Simulation summary

Calculations on hexagonal Ni-Au-Ag-In compound NiAuAg3In [P-6m2, no. 187] (at the lattice parameters of NiAuCu3In) with PBEsol+SOC yield an electronic DOS in a window of about ±0.2 eV centered on the Fermi energy of 0.334 states/eV per atom.

With GGA-PBEsol, we obtain for monoclinic nickel titanium telluride (NiTi2Te4) [C2/m, no. 12] a formation energy per atom of -0.61 eV/atom.

Calculations on orthorhombic Ni-Ru-Al compound NiRuAl3 [Cmcm, no. 63] with HSE12s+SOC yield an electronic DOS in a window of about ±0.4 eV centered on the Fermi energy of 0.368 states/eV per atom.

With r²SCAN, we obtain for MgTiN2 [R-3m] a bulk modulus B0 of 218 GPa.

With GGA-PBEsol, we obtain for orthorhombic Ca-Ru-Zn compound Ca2Ru2Zn [Immm, no. 71] a formation energy per atom of -0.02 eV/atom.

With PBEsol+D3, we obtain for orthorhombic Ba2ZnAsSb [Cmc21, no. 36] a hole eff. mass (directional harmonic avg.) of 0.181 m_0.

With MACE-MPA-0 (machine-learned potential), we obtain for Ni7Li3 [C2/m] a formation energy per atom of 0.02 eV/atom.

Calculations on monoclinic C6H3F3 [C2/c, no. 15] (external pressure of 3 GPa) with HSE12 yield a theoretical lowest direct bandgap of 5.793 eV.